hexagonal Ge1 Ta1 V1 (P-62m) by PBEsol → average DOS within approximately ±0.2 eV of the Fermi level 0.786 states/eV per atom, spin polarization P close to the Fermi level -28.77 %, Hill-averaged shear modulus G_H 90.81 GPa, Hill Young's modulus E_H 236.7 GPa, maximum site-projected spin moment 0.852 μ_B, E − E(P4/nmm) 35.11 meV per atom
monoclinic S2 Se4 V2 Zr1 (C2/m) by HSE06 → average DOS within approximately ±0.2 eV of the Fermi level 0.169 states/eV per atom, spin polarization P close to the Fermi level 54.93 %, maximum site-projected spin moment 1.288 μ_B
monoclinic Ba2 H1 N2 (C2/c) by AM05 → average DOS within approximately ±0.2 eV of the Fermi level 0.409 states/eV per atom
orthorhombic Cu1 La2 Pd1 (Amm2) by r2SCAN → average DOS within approximately ±0.2 eV of the Fermi level 0.928 states/eV per atom, mean Fermi speed 3.455 10⁵ m/s, intraband plasma frequency ω_p (isotropic average) 3.894 eV, directionally averaged resistivity–mean free path product 13.54 10⁻¹⁶ Ω m²
CrW2CN2 (C2), at 5 GPa by r²SCAN+rVV10 → average DOS within approximately ±0.2 eV of the Fermi level 0.272 states/eV per atom, spin polarization P close to the Fermi level 55.86 %, maximum site-projected spin moment 1.921 μ_B
hexagonal Ba1 Cu3 Pd2 (P6/mmm), on the lattice of BaNi2Cu3 by PBEsol → average DOS within approximately ±0.2 eV of the Fermi level 0.277 states/eV per atom, intraband plasma frequency ω_p (isotropic average) 4.854 eV, Drude ħω_p (ab-plane component) 4.879 eV, intraband plasma energy for polarisation parallel to the c axis 4.802 eV, directionally averaged resistivity–mean free path product 14.76 10⁻¹⁶ Ω m², ρλ perpendicular to the c-axis 13.98 10⁻¹⁶ Ω m²
trigonal Al2 Mn3 Sn1 (P-3m1) by optB88-vdW → average DOS within approximately ±0.2 eV of the Fermi level 1.067 states/eV per atom, spin polarization P close to the Fermi level -43.08 %, maximum site-projected spin moment 2.740 μ_B
stannite Cu2MnSnSe4 (I-42m), +2% biaxial strain in the (001) plane by r²SCAN+rVV10 → average DOS within approximately ±0.2 eV of the Fermi level 0.043 states/eV per atom, spin polarization P close to the Fermi level 57.20 %, maximum site-projected spin moment 4.421 μ_B
monoclinic Al3 Ta1 Ti2 (P2/m) by LDA → average DOS within approximately ±0.2 eV of the Fermi level 0.681 states/eV per atom
tetragonal Co2 Ge1 Ni2 Ti1 (P4mm) by PBEsol → average DOS within approximately ±0.2 eV of the Fermi level 1.080 states/eV per atom
RuB (P-6m2) by r2SCAN → average DOS within approximately ±0.2 eV of the Fermi level 0.261 states/eV per atom, mean Fermi speed 7.000 10⁵ m/s, Hill-averaged shear modulus G_H 193.2 GPa, Hill Young's modulus E_H 483.7 GPa, elastic tensor component C11 564.1 GPa, elastic tensor component C12 192.1 GPa
tetragonal Al2 Cu1 Ni1 Pt2 Ti2 (P-4m2), -2% uniaxial strain along [001] by PBEsol → average DOS within approximately ±0.2 eV of the Fermi level 0.643 states/eV per atom, energy relative to the unstrained structure 0.593 meV per atom, applied uniaxial stress (σ > 0 for tension) -0.643 GPa